Calculated properties

r²SCAN+rVV10 predicts that Pt2RhAl (P4/mmm, no. 123) has a mean atomic volume of 14.2 Å³/atom.
r²SCAN gives NiPtCuAl (Pmmm, no. 47) a D_calc of 11.38 g/cm^3, a mean nearest-neighbour distance of 2.573 Å, an a-axis length of 3.517 Å, a b-axis length of 3.756 Å, a c of 3.803 Å and an average distance from the Ni site to its 12 nearest neighbors of 2.612 Å.
LDA gives stannite-type copper zinc germanium sulfide (-1.5% biaxial strain parallel to (001)) (remark: without LO-TO splitting) a highest phonon wavenumber at q = 0 (without LO–TO splitting) of 383 1/cm.
r²SCAN+SOC predicts that BaAgCuSi (R3m, no. 160) has a ΔHf of -0.22 eV/atom.
r²SCAN gives ordered CsK0.5Rb0.5AuP (Pm, no. 6) a mean atomic volume of 32.6 Å³/atom.
PBEsol predicts that Mg2PbGeP4 (I-4, no. 82) has a ΔHf of -0.18 eV/atom.
HSE06 gives BaMnNiSb2 (F222, no. 22) (remark: doubtful: it relaxed to a cell whose proportions differ from the given one's by over 8%) a mean atomic volume of 26.4 Å³/atom.
r²SCAN gives Y2PtTe (R3m, no. 160) (remark: doubtful) a phonon resistivity ρph perpendicular to c at T = 300 K of 66.35 μΩ-cm, an e-ph resistivity at 300 K (I ∥ c) of 106.9 μΩ-cm, a total EPC strength λ of 0.312 and an electron mean free path at 300 K of 7.600 nm.
PBEsol predicts that W7Ru (C2/m) has a bulk modulus of 322 GPa.
PBEsol gives Ta3VGa4 (Cm, no. 8) a DOS within ~0.4 eV of EF of 0.419 states/eV per atom and a max. Γ phonon freq. (computed cell) of 297.6 1/cm.
HSE06 predicts that YLu3S8 (P1, no. 1) (lattice parameters set to YSc3S8 values) has a theoretical Eg^dir of 2.919 eV.
HSE06 predicts that Mg2In3GaO8 (R-3m) has a theoretical Eg^dir of 3.633 eV.